{"formula": "LaPtInGa₂", "sg": "P4/nmm, No. 129", "case": "(100) face, film 8.8 angstroms in thickness", "xc": "HISS+SOC", "remark": "doubtful: it includes the strain energy of another functional's geometry", "E_surf [J/m^2]": 1.15}
{"formula": "MgV₂Ir₃", "sg": "P4/mmm, No. 123", "case": "(110) face, film 9.9 angstroms in thickness", "xc": "hybrid DFT (HSE06)", "work function Φ [eV]": 4.72}
{"formula": "FeZn₃", "sg": "I4/mmm, No. 139", "xc": "GAM", "average DOS within approximately ±0.4 eV of the Fermi level [states/eV per atom]": 0.611, "spin polarization near the Fermi level [%]": -53.23, "largest local spin magnetic moment μ_spin [Bohr magnetons]": 2.429}
{"formula": "TiRuO₃", "sg": "P2₁/m, No. 11", "case": "(100) face, film 10.4 angstroms in thickness", "xc": "hybrid DFT (HSE06)", "calculated bandgap [eV]": 0.29}
{"formula": "La₅Pt₂Sn", "sg": "Fmmm, No. 69", "case": "Y_{La} defect (3-fold site), 1 of 20 replaced", "xc": "DFT (PBEsol)", "average DOS within approximately ±0.4 eV of the Fermi level [states/eV per atom]": 1.066}
{"formula": "PbTe₂", "sg": "Pnnm, No. 58", "case": "(001) face, film 11.8 angstroms in thickness", "xc": "rev-vdW-DF2", "E_vac − E_CBM [eV]": 4.39}
{"formula": "Pt₂Sn₃", "sg": "P6₃/mmc, No. 194", "case": "Fe_{Pt} defect, doped with 25% iron", "xc": "hybrid DFT (HSE06)", "average DOS within approximately ±0.4 eV of the Fermi level [states/eV per atom]": 0.279, "spin polarization near the Fermi level [%]": -0.95, "total magnetization of the cell [Bohr magnetons]": 2.902, "largest local spin magnetic moment μ_spin [Bohr magnetons]": 3.157}
{"formula": "NaOsO₃", "sg": "Pnma, No. 62", "case": "(100) face, film 10.7 angstroms in thickness", "xc": "hybrid DFT (HSE06)", "average DOS within approximately ±0.4 eV of the Fermi level [states/eV per atom]": 0.229}
{"formula": "AgCuSn", "sg": "I4/mmm, No. 139", "case": "(100) face, film 8.2 angstroms in thickness", "xc": "DFT (r2SCAN)", "work function Φ [eV]": 4.39}
{"formula": "MgCd4S5", "sg": "R3m", "case": "(11-20) surface, 6.2 Å film", "xc": "DFT (r2SCAN)", "valence band maximum below the vacuum level [eV]": 6.16}
{"formula": "AlB₂", "sg": "P6/mmm, No. 191", "case": "Au_{Al} defect, doped with 6.25% gold", "xc": "SOGGA", "average DOS within approximately ±0.4 eV of the Fermi level [states/eV per atom]": 0.140}
{"formula": "Zr₂Fe₃Si", "sg": "P6₃/mmc, No. 194", "case": "(101̄0) face, film 8.5 angstroms in thickness", "xc": "hybrid DFT (HSE06)", "calculated bandgap [eV]": 0.00}